According to r²SCAN, LiAlSiAs2 [R3m] has an energy of formation of -0.43 eV per atom.
According to r²SCAN+rVV10, CuAlTe2 [P-4m2] has an energy of formation of -0.39 eV per atom.
At the r²SCAN level, TbReCo [Cmcm] shows an energy of formation of -0.12 eV per atom.
According to r²SCAN, Tb5O4F7 [Aem2] has an energy of formation of -4.29 eV per atom.
According to r²SCAN+rVV10, gamma-P3N5 has an energy of formation of -0.26 eV per atom. Experimentally, P3N5 (phase not stated) has a formation enthalpy of -71.4 kcal/mol (relative to white phosphorus).
At the r²SCAN level, Cs3Au7In10 [P-3m1] shows an energy of formation of -0.30 eV per atom.
At the r²SCAN+rVV10 level, LuNbO3 [P21] shows an energy of formation of -3.35 eV per atom.
According to r²SCAN, quaternary Heusler TiFeCoAl has an energy of formation of -0.47 eV per atom.
At the r²SCAN+rVV10 level, Na2ScIn3Te6 [R-3m] shows an energy of formation of -0.84 eV per atom.
According to r²SCAN+rVV10, Y4Ta19Bi4Sb6O4 [P1] has an energy of formation of -0.80 eV per atom.
At the r²SCAN level, MgGa2GeN4 [Pmn21] shows an energy of formation of -0.69 eV per atom.
According to r²SCAN+rVV10, Ga5As5H5IBr4 [Pmn21] has an energy of formation of -0.41 eV per atom.